Within r²SCAN, ScAl3O6 (R-3) is found to have a theoretical density of 3.98 g/cm³, a decomposition energy ΔEd (compound minus competing phases) of 59 meV atom⁻¹ and a cohesion energy of 6.57 eV per atom.
Within r2SCAN+rVV10, monoclinic SrPb(OH)4 (No. 3) is found to have a theoretical density of 5.01 g/cm³, a decomposition energy ΔEd (compound minus competing phases) of 56 meV atom⁻¹ and a cohesion energy of 4.10 eV per atom.
Within HSE06, orthorhombic La2Pr2O4Se3 (No. 38) is found to have a theoretical density of 6.24 g/cm³ and a decomposition energy ΔEd (compound minus competing phases) of 0 meV atom⁻¹.
fergusonite LaNbO4 (No. 15) was studied in r²SCAN, where its theoretical density equals 5.85 g/cm³, its decomposition energy ΔEd (compound minus competing phases) equals -84 meV atom⁻¹ and its cohesion energy equals 7.05 eV per atom. In experiments on it, the density is 5.906 g/cm³ (monoclinic, powder, X-ray density, XRD unit cell).
orthorhombic CsTh2Te6 (No. 38) was studied in PBE, where its theoretical density equals 6.40 g/cm³, its decomposition energy ΔEd (compound minus competing phases) equals -81 meV atom⁻¹, its cohesion energy equals 4.21 eV per atom and its N(EF) equals 0.10 per eV per atom.
Within r2SCAN+rVV10, cubic ReTeS (No. 216) is found to have a theoretical density of 8.98 g/cm³ and a cohesion energy of 4.97 eV per atom.
Within r²SCAN, cubic Ca3Pd13 (No. 229) is found to have a theoretical density of 9.45 g/cm³, a decomposition energy ΔEd (compound minus competing phases) of 55 meV atom⁻¹, a cohesion energy of 4.10 eV per atom and a N(EF) of 1.02 per eV per atom.
Ca3BN3 (P63/m) was studied in r²SCAN, where its theoretical density equals 2.92 g/cm³, its decomposition energy ΔEd (compound minus competing phases) equals 78 meV atom⁻¹ and its cohesion energy equals 5.02 eV per atom.
orthorhombic Ra2Ca2Bi2O (No. 44) was studied in r2SCAN+rVV10, where its theoretical density equals 6.70 g/cm³, its decomposition energy ΔEd (compound minus competing phases) equals 162 meV atom⁻¹ and its cohesion energy equals 3.80 eV per atom.
cubic PdHgCd2 (No. 225) was studied in r²SCAN, where its theoretical density equals 11.67 g/cm³, its decomposition energy ΔEd (compound minus competing phases) equals 86 meV atom⁻¹, its cohesion energy equals 1.84 eV per atom and its N(EF) equals 0.28 per eV per atom.
orthorhombic CsNaPd4As4 (No. 38) was studied in r²SCAN, where its theoretical density equals 6.19 g/cm³, its decomposition energy ΔEd (compound minus competing phases) equals 21 meV atom⁻¹, its cohesion energy equals 3.47 eV per atom and its N(EF) equals 0.31 per eV per atom.
Within r²SCAN, hexagonal LiPt (No. 187) is found to have a theoretical density of 12.33 g/cm³, a decomposition energy ΔEd (compound minus competing phases) of -74 meV atom⁻¹, a cohesion energy of 4.26 eV per atom and a N(EF) of 0.28 per eV per atom.
rhombohedral Y4C2PI (No. 166) was studied in r2SCAN+rVV10, where its theoretical density equals 5.25 g/cm³, its decomposition energy ΔEd (compound minus competing phases) equals -2 meV atom⁻¹ and its cohesion energy equals 5.80 eV per atom.
rock-salt TaC was studied in r2SCAN+rVV10, where its theoretical density equals 14.50 g/cm³, its decomposition energy ΔEd (compound minus competing phases) equals -39 meV atom⁻¹, its cohesion energy equals 8.75 eV per atom and its N(EF) equals 0.30 per eV per atom. In the lab, it shows a density of 14.65 g/cm³ (NaCl type, X-ray) and a cohesive energy of 8.49 eV per atom (NaCl type).
TlCuBeSe2 (Cmme) was studied in r²SCAN, where its theoretical density equals 6.96 g/cm³, its decomposition energy ΔEd (compound minus competing phases) equals 38 meV atom⁻¹ and its cohesion energy equals 3.50 eV per atom.
rock-salt YbSe was studied in r2SCAN+rVV10, where its theoretical density equals 8.65 g/cm³, its decomposition energy ΔEd (compound minus competing phases) equals -474 meV atom⁻¹, its cohesion energy equals 4.77 eV per atom and its N(EF) equals 0.47 per eV per atom.
LaYCu4 (Immm) was studied in r²SCAN, where its theoretical density equals 6.88 g/cm³, its decomposition energy ΔEd (compound minus competing phases) equals 11 meV atom⁻¹, its cohesion energy equals 4.15 eV per atom and its N(EF) equals 0.53 per eV per atom.
Within r2SCAN+rVV10, triclinic UNbO5F (No. 2) is found to have a theoretical density of 6.17 g/cm³, a decomposition energy ΔEd (compound minus competing phases) of 34 meV atom⁻¹ and a cohesion energy of 6.63 eV per atom.
Within r2SCAN+rVV10, L10 VPt is found to have a theoretical density of 14.58 g/cm³, a decomposition energy ΔEd (compound minus competing phases) of 43 meV atom⁻¹, a cohesion energy of 6.16 eV per atom and a N(EF) of 0.65 per eV per atom.
Within r²SCAN, trigonal Ra5Cl2F8 (No. 156) is found to have a theoretical density of 6.80 g/cm³, a decomposition energy ΔEd (compound minus competing phases) of 56 meV atom⁻¹ and a cohesion energy of 4.91 eV per atom.
trigonal GaAlPSe (No. 164) was studied in optB86b-vdW, where its theoretical density equals 3.76 g/cm³ and its decomposition energy ΔEd (compound minus competing phases) equals 6 meV atom⁻¹.
Within r²SCAN, B1 ThC is found to have a theoretical density of 10.51 g/cm³, a decomposition energy ΔEd (compound minus competing phases) of -2 meV atom⁻¹, a cohesion energy of 7.19 eV per atom and a N(EF) of 0.40 per eV per atom. In the lab, it shows a density of 10.7 g/cm³ and a cohesive energy of 1435 kJ/mol, or 7.436 eV per atom (heats of formation).
Within r2SCAN+rVV10, monoclinic CuTe2I (No. 14) is found to have a theoretical density of 5.90 g/cm³, a decomposition energy ΔEd (compound minus competing phases) of -24 meV atom⁻¹ and a cohesion energy of 2.79 eV per atom.
Within r²SCAN, rhombohedral CaZnO2 (No. 166) is found to have a theoretical density of 4.94 g/cm³, a decomposition energy ΔEd (compound minus competing phases) of 102 meV atom⁻¹ and a cohesion energy of 4.63 eV per atom.